Simulation summary

formula, case, method, result
Al(CH3CH(CH2)CH3)(N(CH3)2) adsorbed on Al/Sc-terminated Al3Sc(111), -, rev-vdW-DF2, d(C–N) in the adsorbate 1.48 Å
N(CH3)3 on the (111) surface of rhodium precovered with 9.9 AlCl species per nm², slab area 1.01 × 10⁻¹⁴ cm² per cell, rev-vdW-DF2, d(C–N) in the adsorbate 1.46 Å
adsorbed HCN on Al-terminated RuAl(100), -, rev-vdW-DF2, d(C–N) in the adsorbate 1.37 Å
Al(CH3CH(CH2)CH3)(N(CH3)2) adsorbed on Al-terminated Al3Ti(110), -, rev-vdW-DF2, d(C–N) in the adsorbate 1.48 Å
surface-bound CH2C(C)N on (10-11)-oriented hexagonal MoSi2 with silicon termination, -, rev-vdW-DF2, d(C–N) in the adsorbate 1.36 Å
adsorbed CH3CN on Al/Co-terminated CoAl(110), -, rev-vdW-DF2, d(C–N) in the adsorbate 1.31 Å
Ti(CH3NCH2)* on Si-terminated C54-TiSi2(111), -, rev-vdW-DF2, d(C–N) in the adsorbate 1.44 Å
adsorbed CH2CN on Si-terminated TaSi2(10-12), -, rev-vdW-DF2, d(C–N) in the adsorbate 1.40 Å
adsorbed SiCl3N(CH3)2 on Si-terminated NbSi2(10-12), -, rev-vdW-DF2, "d(C–N) in the adsorbate 1.48 Å; d(N–Si) in the adsorbate 1.74 Å; r_max(Si–Cl), adsorbate-internal bonds 2.06 Å"
Al(N(CH3)2)(C2H5) adsorbed on Al-terminated γ-TiAl(110), -, rev-vdW-DF2, d(C–N) in the adsorbate 1.48 Å